Computed values

At the r²SCAN level, CaIrRhO6 [P312, no. 149] shows a density of electronic states g(E) within roughly 0.2 eV on either side of the Fermi level of 0.631 states/eV per atom, a DOS spin polarization near E_F of 62.97 % and a maximum site-projected spin moment of 0.849 μ_B.